First-principles data

crystal, symmetry, method, E(VB) − E(VB−1) [eV]
elpasolite K2NaInF6, -, r2SCAN, 0.00
C5H4Cl2N2O, "Pna2_1, orthorhombic", r2SCAN+rVV10, 0.00
Ho2UO6, Immm, r2SCAN, 0.50
AuInZrS3, "Cmcm, orthorhombic", r2SCAN, 0.88
Li4PdGeO6, "C2, monoclinic", r2SCAN, 0.17
Pb2TeO5, "C2/c, monoclinic", r2SCAN, 0.00
NaCu3TiSe4, "P-43m, cubic", r2SCAN, 0.00
LiPaGeS4, "Imma, orthorhombic", r2SCAN, 0.02